First-principles data

According to r²SCAN, hexagonal HoGa$_{2}$ (#191) has a rigidity modulus of 63 GPa and an E of 152 GPa. According to r²SCAN, tetragonal CaLaZnNbN$_{4}$ (#82) has a rigidity modulus of 28 GPa and an E of 76 GPa. According to r²SCAN+rVV10, tetragonal ordered Cs$_{0.5}$K$_{0.5}$I (#129) has a rigidity modulus of 5 GPa and an E of 14 GPa. At the r²SCAN+rVV10 level, CsTlBr3 (Fm-3m) shows a rigidity modulus of 7 GPa and an E of 19 GPa. At the GGA-PBEsol level, cubic RuBe$_{4}$Al (#216) shows a rigidity modulus of 128 GPa and an E of 309 GPa. According to r²SCAN, TaW3 (Fm-3m) has a rigidity modulus of 128 GPa and an E of 335 GPa. According to r²SCAN, orthorhombic Ba$_{6}$Hf$_{5}$TiO$_{18}$ (#65) has a rigidity modulus of 110 GPa and an E of 272 GPa. According to r²SCAN, orthorhombic YReCo (#74) has a rigidity modulus of 56 GPa and an E of 148 GPa. According to r²SCAN, monoclinic ordered SnTe$_{0.2}$S$_{0.8}$ (#9) has a rigidity modulus of 13 GPa and an E of 32 GPa. At the r²SCAN level, ScSnSbO6 (Cmmm) shows a rigidity modulus of 98 GPa and an E of 251 GPa. According to r²SCAN+rVV10, GaAl3Sb4 (P-43m) has a rigidity modulus of 33 GPa and an E of 82 GPa. According to r²SCAN+rVV10, rhombohedral Lu$_{2}$PtC (#166) has a rigidity modulus of 64 GPa and an E of 165 GPa.